First-principles data

## Ba2InSbTe5 in No. 62
DFT (r2SCAN) results
bulk modulus: 23 GPa

## BaSbTl2 in No. 123
r²SCAN+rVV10 results
shear modulus: 21 GPa
Young's modulus: 52 GPa

## Ge3Hf5 in No. 193, (11-22)-oriented surface
DFT (r2SCAN) results
surface energy: 1.87 J/m2

## AgTeSe in P2/c
r²SCAN+rVV10 results
net magnetic moment: 0.00 μB/atom

## Be4HfTa in No. 191
DFT (r2SCAN) results
density: 8.98 g/cm³
energy above competing phases: 17 meV/atom
cohesive energy: 5.14 eV/atom
states at Fermi level: 0.35 per eV per atom

## Ca3N2 in Ia-3
r²SCAN+rVV10 results
shear modulus: 36 GPa
Young's modulus: 93 GPa

## Be4Cd3P16Sn8Tc in No. 82
DFT (r2SCAN) results
bulk modulus: 72 GPa

## SrO2 (strontium peroxide) in No. 139
DD-r²SCANH with spin-orbit coupling results
theoretical band gap: 6.43 eV

## O12Ra3SrTi4 in No. 107, (100)-oriented surface
band alignment in G0W0 (on r²SCAN's bands) results
remark: from the mean of two faces 3.8 eV apart; a learned potential puts a cut that couldn't be used 0.20 J/m² lower; the crystal distorts in a learned potential
ionisation energy by G0W0: 5.63 eV
electron affinity by G0W0 at the most stable face: 2.05 eV

## PdZn3 in No. 139
DFT (r2SCAN) results
theoretical band gap: 0.00 eV

## Sc4TiN4 in I4/m, (001) surface
DFT (r2SCAN) results
adsorption energy of whole H2 in r2SCAN: -0.08 eV

## Sr8Y3Cu8CrNb4O32 in P1
r²SCAN+U results
volume: 12.3 Å³/atom

## Dy2Ni3Si5 in No. 72
DFT (r2SCAN) results
density: 7.20 g/cm³
energy above competing phases: -17 meV/atom
states at Fermi level: 0.24 per eV per atom

## Zn2GaV3O11 in P-1
DFT (r2SCAN) results
volume: 12.0 Å³/atom

## chalcopyrite InGaP2 in I-42d
DFT (r2SCAN) results
shear modulus: 44 GPa
Young's modulus: 112 GPa

## HfK4S4 in No. 137, face: (0 0 1)
r²SCAN+rVV10 results
mean surface energy of the equilibrium shape: 0.29 J/m²
share of the equilibrium shape on its main form of face: 74 %
flatness of the equilibrium shape: 1
elongation of the equilibrium shape: 1.9
sphericity of the equilibrium shape: 0.82
formation energy of a 5 nm particle: -1.523 eV per atom